formula & space group & system & functional & result \\
\hline
SnPd2Er & - & (110)-cut slab, roughly 9 Å in thickness, outermost Er sites occupied by Y & PBEsol & mean nearest-neighbour (NN) spacing 2.783 Å; thickness between the outermost atoms 7.631 Å; nearest-neighbour distance from a substitution site to the rest of the slab 2.788 Å \\
MoWTi2C4 & R3m & (11-20)-oriented surface, film 7.6 angstroms in thickness & r²SCAN & mean nearest-neighbour (NN) spacing 2.027 Å; vertical distance between the film's topmost and bottommost nuclei 6.386 Å; shortest interatomic distance 1.848 Å \\
Gd2CuO4 & I4/mmm & (100) surface, 5.8 Å film & PBEsol & mean nearest-neighbour (NN) spacing 2.068 Å; vertical distance between the film's topmost and bottommost nuclei 3.940 Å; shortest interatomic distance 1.874 Å \\
AuIrTi & C2/m & (100)-oriented surface, film 17.4 angstroms in thickness & r²SCAN & mean nearest-neighbour (NN) spacing 2.643 Å; vertical distance between the film's topmost and bottommost nuclei 16.31 Å; shortest interatomic distance 2.547 Å \\